[rev-vdW-DF2] (111) face of bare copper, ordered monolayer of the thiol C11H22S (R-SH → RS* + ½ H2, R = undec-10-enyl), 4.55 molecules per square nanometre, with 1 in the computational cell (remark: not checked against measurements): surface work function prior to functionalisation = 5.06 eV
[optB88-vdW on rev-vdW-DF2 geometries] (110) face of bare tungsten, ordered monolayer of the phosphonic acid C6H7O3P (R-PO(OH)2 → RPO3H* + ½ H2, R = phenyl), 4.04 molecules per square nanometre, with 2 in the computational cell (remark: not checked against measurements; noisy by about 0.05 eV): surface work function prior to functionalisation = 5.07 eV
[optB88-vdW on rev-vdW-DF2 geometries] (0001) face of bare ruthenium, ordered monolayer of the carboxylic acid C7H6O2 (R-COOH → RCOO* + ½ H2, R = phenyl), 3.97 molecules per square nanometre, with 2 in the computational cell (remark: not checked against measurements; noisy by about 0.05 eV): surface work function prior to functionalisation = 5.32 eV
[rev-vdW-DF2] (110) face of bare molybdenum, ordered monolayer of the carboxylic acid C13H10O2 (R-COOH → RCOO* + ½ H2, R = biphenyl-4-yl), 4.09 molecules per square nanometre, with 2 in the computational cell (remark: not checked against measurements): surface work function prior to functionalisation = 4.84 eV